Computed values

Si(100)-(2×1), with one H on each dimer atom, then modified (H replaced by Cl: 5.1 per nm²), recoil ejection of Cl from the surface, kick along the outward normal to the Cl atom, which has 1 Cl-Si bond to the surface and is outermost, 1.18 nm² cell at 0 K, one trajectory after a recoil of 5.07 eV by r2SCAN molecular dynamics → instantaneous restoring force experienced by Cl at time 10.16 fs 2.68 eV/Å, instantaneous restoring force experienced by Cl at time 22.5 fs 2.37 eV/Å, instantaneous restoring force experienced by Cl at time 37.9 fs 1.87 eV/Å, instantaneous restoring force experienced by Cl at time 55.5 fs 1.11 eV/Å, instantaneous restoring force experienced by Cl at time 81.9 fs 0.40 eV/Å
initially bare monoclinic HfO2(-111), then modified (O replaced by 2 Cl: 0.8 per nm²), recoil ejection of Cl from the surface, PKA: Cl with 2 Cl–Hf bonds to the surface, depth from topmost atom: 0.20 Å, E$_{PKA}$ = 6.731 eV, direction: outward normal, cell: 1.31 nm², temperature: 0 K, one trajectory by r2SCAN molecular dynamics (remark: the fragment may still share charge with the slab where its flight was stopped) → instantaneous restoring force experienced by Cl at time 8.86 fs 1.98 eV/Å, instantaneous restoring force experienced by Cl at time 18.65 fs 2.07 eV/Å, instantaneous restoring force experienced by Cl at time 27.64 fs 1.72 eV/Å, instantaneous restoring force experienced by Cl at time 39.58 fs 1.29 eV/Å, instantaneous restoring force experienced by Cl at time 52.81 fs 0.97 eV/Å, instantaneous restoring force experienced by Cl at time 64.81 fs 0.72 eV/Å
Cl/Mo(110) at a coverage of 3.6 atoms/nm², recoil ejection of Cl from the surface, single recoil event of 4.735 eV, outermost Cl knocked outward at 0° to the surface normal, 3 Cl-Mo bonds to the substrate, 0.84 nm² supercell at 0 K by r2SCAN molecular dynamics → instantaneous restoring force experienced by Cl at time 10.29 fs 1.93 eV/Å, instantaneous restoring force experienced by Cl at time 22.45 fs 1.94 eV/Å, instantaneous restoring force experienced by Cl at time 36.83 fs 1.50 eV/Å, instantaneous restoring force experienced by Cl at time 51.08 fs 1.10 eV/Å, instantaneous restoring force experienced by Cl at time 71.48 fs 0.61 eV/Å, instantaneous restoring force experienced by Cl at time 95.55 fs 0.39 eV/Å